First-principles data

Ag/Si(110) interface with an interlayer of 3 atomic layers of ZnS by LDA => energy barrier for electrons 1.01 eV, work per unit area to separate the interface into two free surfaces 1.54 J/m2
Sc₃Si₅/Si (1/3 In in plane 2, doping 3 × 10²⁰ cm⁻³) by LDA => energy barrier for electrons 0.275 eV, work per unit area to separate the interface into two free surfaces 2.75 J/m2, depth of the electron chemical potential in the slab's own bands 0.00 eV, log₁₀ of the contact resistivity for p-type doping -8.96 Ω cm²
Pt–Si–GaP(110) junction with 1 atomic planes of Si by r²SCAN => energy barrier for electrons 1.25 eV
NiSi2 on Si, type A, 1/3 Al in plane 2, doped to 3 × 10²⁰ cm⁻³ by r²SCAN => energy barrier for electrons 0.854 eV, depth of the electron chemical potential in the slab's own bands 0.094 eV, log₁₀ of the contact resistivity for p-type doping -9.24 Ω cm²
type-B CoSi₂/Si interface with 1/3 ML Al in plane 2 and a doping concentration of 3 × 10²⁰ cm⁻³ by PBE => energy barrier for electrons 0.532 eV, work per unit area to separate the interface into two free surfaces 2.92 J/m2, depth of the electron chemical potential in the slab's own bands 0.00 eV, log₁₀ of the contact resistivity for p-type doping -9.12 Ω cm²
La-first Y₃Si₅/Si interface with 1/3 Ga in plane 1 and a doping concentration of 2.5 × 10²⁰ cm⁻³ by PBE => energy barrier for electrons 0.435 eV, work per unit area to separate the interface into two free surfaces 2.76 J/m2, depth of the electron chemical potential in the slab's own bands 0.00 eV, log₁₀ of the contact resistivity for p-type doping -8.95 Ω cm²
Zr₃Si₅/Si (2/3 Ga in plane 2, doping 2.5 × 10²⁰ cm⁻³) by LDA => energy barrier for electrons 0.324 eV, work per unit area to separate the interface into two free surfaces 2.94 J/m2, depth of the electron chemical potential in the slab's own bands 0.00 eV, log₁₀ ρc (n-type) -8.99 Ω cm², log₁₀ of the contact resistivity for p-type doping -8.94 Ω cm²
Al on 2-plane ZnSe on GaAs(110) by r²SCAN => energy barrier for electrons 1.00 eV
Pt/Ge(110) interface with an interlayer of 3 atomic layers of ZnSe by LDA => energy barrier for electrons 0.773 eV, log10 DOS at mid-gap 13.40 per eV and cm², work per unit area to separate the interface into two free surfaces 1.13 J/m2
Ag/Ge(110) interface with an interlayer of 3 atomic layers of ZnSe by LDA => energy barrier for electrons 0.831 eV, work per unit area to separate the interface into two free surfaces 1.22 J/m2